Computed values

## Ru4Ir3 [R-3m]
PET-OMat-S (machine-learned potential) results
cell volume per atom: 14.1 A^3/atom

## antimony telluride [Pnma], (100) plane strained biaxially by +2%
PBE+D3(BJ) results
calculated direct band gap: 0.428 eV